Computed values

DFT (LDA) gives La3Cu (Imm2) a near-Fermi-level density of states (DOS, window half-width ≈ 0.2 eV) of 1.216 states/eV per atom and an avg. Fermi velocity vF of 2.552 10⁵ m/s. rev-vdW-DF2 predicts that TaCo2 (Fd-3m, #227) (at 6 GPa) has a near-Fermi-level density of states (DOS, window half-width ≈ 0.2 eV) of 1.483 states/eV per atom, a spin polarization around the Fermi energy of -4.44 % and a largest single-site spin moment (m_max) of 0.105 Bohr magnetons. hybrid DFT (HSE06) gives Nb4Mo3Ir2 (P-3m1, #164) a near-Fermi-level density of states (DOS, window half-width ≈ 0.2 eV) of 0.641 states/eV per atom. rev-vdW-DF2 gives Nb2SSe3 (P3m1) a near-Fermi-level density of states (DOS, window half-width ≈ 0.2 eV) of 0.963 states/eV per atom, a Voigt–Reuss–Hill shear modulus of 19.30 GPa, an E_Hill of 50.91 GPa, a second-order elastic constant C11 of 148.9 GPa, a second-order elastic constant C12 of 51.57 GPa and a second-order elastic constant C13 of 11.61 GPa. HISS gives CoIr3 (I4/mmm, #139) a near-Fermi-level density of states (DOS, window half-width ≈ 0.2 eV) of 0.457 states/eV per atom, a spin polarization around the Fermi energy of -14.45 % and a largest single-site spin moment (m_max) of 2.426 Bohr magnetons. DFT (r2SCAN) predicts that ZrTaV6 (Amm2, #38) (on the lattice of ZrTaNb6) (remark: doubtful: a control may not isolate what it is meant to, or may not be quite as described) has a near-Fermi-level density of states (DOS, window half-width ≈ 0.2 eV) of 1.389 states/eV per atom. DFT (LDA) gives NiIrCu6 (P4/mmm) (+2% biaxial strain in the (001) plane) a near-Fermi-level density of states (DOS, window half-width ≈ 0.2 eV) of 0.652 states/eV per atom. DFT (r2SCAN) predicts that Ni3AgSb2Bi (Cm, #8) (-1.5% uniaxial strain along [001]) has a near-Fermi-level density of states (DOS, window half-width ≈ 0.2 eV) of 0.406 states/eV per atom, a strain-induced change in total energy of 1.378 meV/atom and a σ (uniaxial, tension positive) of -1.659 GPa. optPBE-vdW predicts that SnHfMoSe6 (P3m1, #156) has a near-Fermi-level density of states (DOS, window half-width ≈ 0.2 eV) of 0.238 states/eV per atom. optB86b-vdW gives AgTi7 (Fm-3m) a near-Fermi-level density of states (DOS, window half-width ≈ 0.2 eV) of 1.920 states/eV per atom. DFT (r2SCAN) gives WNb2Ge2Si4 (C2/m) (+3% uniaxial strain along [001], other dimensions held) a near-Fermi-level density of states (DOS, window half-width ≈ 0.2 eV) of 0.265 states/eV per atom, a strain-induced change in total energy of 16.01 meV/atom and a σ (uniaxial, tension positive) of 11.12 GPa. AM05 predicts that Ta4V (I4/m) has a near-Fermi-level density of states (DOS, window half-width ≈ 0.2 eV) of 1.458 states/eV per atom. N12 gives Ti2S3Se (Pm, #6) a near-Fermi-level density of states (DOS, window half-width ≈ 0.2 eV) of 0.208 states/eV per atom. DFT-PBEsol predicts that Nb2Se3 (P21/m, #11) (+3% shear strain between [001] and [010]) has a near-Fermi-level density of states (DOS, window half-width ≈ 0.2 eV) of 0.441 states/eV per atom, a strain-induced change in total energy of 3.033 meV/atom and a τ_shear of 1.653 GPa. hybrid DFT (HSE06) gives HfZr3Mo2Si4 (Amm2, #38) (-2% biaxial strain in the (001) plane) (remark: doubtful: the average over energy may be far from the value at the Fermi level itself, and can even change the other way) a near-Fermi-level density of states (DOS, window half-width ≈ 0.2 eV) of 0.248 states/eV per atom. DFT (r2SCAN) predicts that BaSrNi2Sn2 (Cm) has a near-Fermi-level density of states (DOS, window half-width ≈ 0.2 eV) of 0.560 states/eV per atom. DFT (r2SCAN) predicts that HfNiSiAs (P4/nmm, #129) has a near-Fermi-level density of states (DOS, window half-width ≈ 0.2 eV) of 0.544 states/eV per atom, a spin polarization around the Fermi energy of -60.96 % and a largest single-site spin moment (m_max) of 0.365 Bohr magnetons. DFT (LDA) gives WFe2Ni (P4/mmm, #123) (+1.6% biaxial strain in the (001) plane) a near-Fermi-level density of states (DOS, window half-width ≈ 0.2 eV) of 0.904 states/eV per atom, an avg. Fermi velocity vF of 2.697 10⁵ m/s and a largest single-site spin moment (m_max) of 0.000 Bohr magnetons. WC predicts that MgRhZn2O6 (R3, #146) (at 5 GPa) has a near-Fermi-level density of states (DOS, window half-width ≈ 0.2 eV) of 0.700 states/eV per atom. DFT-PBEsol predicts that Mn2Fe3Co2 (Cm, #8) (+1.8% shear strain between [010] and [001]) has a near-Fermi-level density of states (DOS, window half-width ≈ 0.2 eV) of 1.502 states/eV per atom, a spin polarization around the Fermi energy of 13.01 %, a largest single-site spin moment (m_max) of 2.266 Bohr magnetons, a strain-induced change in total energy of 0.915 meV/atom and a τ_shear of 1.500 GPa. DFT (r2SCAN) gives Ti2Co3Al (P4/mmm) (-1.5% biaxial strain in the (001) plane) a near-Fermi-level density of states (DOS, window half-width ≈ 0.2 eV) of 0.379 states/eV per atom, a spin polarization around the Fermi energy of 71.51 % and a largest single-site spin moment (m_max) of 1.258 Bohr magnetons. Experimentally, SrFeO3 (Pm-3m) has an ordered moment of 2.7 μB (cubic perovskite, for Fe, 77 K, stoichiometric, helical order). SCAN predicts that cubic perovskite SrFeO3 (Pm-3m) has a near-Fermi-level density of states (DOS, window half-width ≈ 0.2 eV) of 0.165 states/eV per atom, a spin polarization around the Fermi energy of 13.16 % and a largest single-site spin moment (m_max) of 3.374 Bohr magnetons. MS2 predicts that LaAu2Hg2 (I4/mmm, #139) has a near-Fermi-level density of states (DOS, window half-width ≈ 0.2 eV) of 0.479 states/eV per atom. DFT-PBEsol predicts that Fe2PtNiN (P4/mmm) (at 5 GPa) has a near-Fermi-level density of states (DOS, window half-width ≈ 0.2 eV) of 0.831 states/eV per atom, a spin polarization around the Fermi energy of -61.59 %, a largest single-site spin moment (m_max) of 2.515 Bohr magnetons, a magnetocrystalline anisotropy energy (positive for an easy axis) of 0.289 meV/atom, a magnetocrystalline anisotropy energy per unit volume (positive values favor an easy axis) of 4.333 MJ/m³ and an element-resolved orbital moment for the most magnetic element of 0.031 Bohr magnetons. MS0 gives ZrVMoGa4 (I-4m2, #119) a near-Fermi-level density of states (DOS, window half-width ≈ 0.2 eV) of 0.506 states/eV per atom. v2-sregTM predicts that K3MoS4 (I-43m, #217) has a near-Fermi-level density of states (DOS, window half-width ≈ 0.2 eV) of 0.466 states/eV per atom, a spin polarization around the Fermi energy of 96.94 % and a largest single-site spin moment (m_max) of 0.738 Bohr magnetons. GFN1-xTB (tight binding) predicts that Ge9Sn (I-4, #82) (+0.8% biaxial strain in the (001) plane) has a near-Fermi-level density of states (DOS, window half-width ≈ 0.2 eV) of 0.017 states/eV per atom, a strain-induced change in total energy of 0.997 meV/atom and an average in-plane normal stress (+ tensile, − compressive) of 0.799 GPa. DFT (LDA) predicts that 1T-VS2 (at 3 GPa) has a near-Fermi-level density of states (DOS, window half-width ≈ 0.2 eV) of 0.656 states/eV per atom and an avg. Fermi velocity vF of 3.582 10⁵ m/s. hybrid DFT (HSE06) gives TaW6Ru (P4/mmm) a near-Fermi-level density of states (DOS, window half-width ≈ 0.2 eV) of 0.524 states/eV per atom, a Voigt–Reuss–Hill shear modulus of 139.7 GPa, an E_Hill of 365.0 GPa, a second-order elastic constant C11 of 499.8 GPa, a second-order elastic constant C12 of 222.7 GPa and a second-order elastic constant C13 of 220.2 GPa. DFT (r2SCAN) gives ScNbMnFe (P42/mmc, #131) (+4.5% biaxial strain in the (001) plane, other dimensions held) a near-Fermi-level density of states (DOS, window half-width ≈ 0.2 eV) of 0.888 states/eV per atom, a spin polarization around the Fermi energy of -27.20 % and a largest single-site spin moment (m_max) of 3.498 Bohr magnetons. r2SCAN+rVV10 gives HfTi3Bi2P2 (P3m1, #156) a near-Fermi-level density of states (DOS, window half-width ≈ 0.2 eV) of 0.339 states/eV per atom. rMS-RPBEl gives TaTi2Se4Te2 (P3m1, #156) (+2% biaxial strain in the (0001) plane, other dimensions held) (remark: doubtful: the average over energy may be far from the value at the Fermi level itself, and can even change the other way) a near-Fermi-level density of states (DOS, window half-width ≈ 0.2 eV) of 0.716 states/eV per atom.